Simulation summary

| Compound | Symmetry | Case | Functional | Remark | Result |
|---|---|---|---|---|---|
| ordered GaTe₀.₅Se₀.₅ | - | 2D sheet | rSCAN | doubtful | VBM depth below vacuum 5.84 eV |
| orthorhombic SiCl₂F₃I | Cmce | at a pressure of 0.5 GPa | r2SCAN+D4+SOC | - | hole effective mass mh* harmonically averaged over directions 1.325 mₑ |
| tetragonal Zn₃S₂Se | P4̄m2 | - | HSE06 | - | calculated Eg^dir 2.851 eV; hole effective mass mh* harmonically averaged over directions 0.445 mₑ |
| CsCl-type CuZr | - | - | EAM (force field) | - | cell volume per atom 16.2 Å^3/atom |
| hexagonal PdCuIn₂ | P6̄m2 | - | RPA@r2SCAN | - | enthalpy of formation -0.15 eV atom⁻¹ |
| orthorhombic SbAl₄PAs₄ | Imm2 | at a pressure of 6 GPa | r2SCAN+rVV10 | - | D(E) averaged from about 0.2 eV below to about 0.2 eV above EF 0.277 states/eV per atom |
| rhombohedral Pt₃Cu₄ | R3m | under biaxial strain of +1% in the (0001) plane | HSE06 | - | calculated band gap 0.00 eV |
| rhombohedral ordered Mg₀.₅Zn₀.₅Se | R3m | - | optB86b-vdW | - | calculated band gap 1.56 eV |